Q: What does DFT (r2SCAN) give for Na2PbZnF8 [Cmmm]?
A: The V_zz at the Na nucleus is 0.48 ×10²¹ V/m², the asymmetry parameter of the electric field gradient at Na is 0.15, the Na NQCC (absolute value) is 1.20 MHz, the highest nuclear quadrupole resonance frequency of sodium is 0.604 MHz, the V_zz at the Pb nucleus is 16.9 ×10²¹ V/m² and the asymmetry parameter of the electric field gradient at Pb is 0.13.

Task: estimate the DFT (r2SCAN) result for the Pt-Zn-Ga compound Pt4Zn3Ga [#139].
Answer: minimum platinum–gallium bond distance d_min 2.66 Å and minimum platinum–zinc bond distance d_min 2.66 Å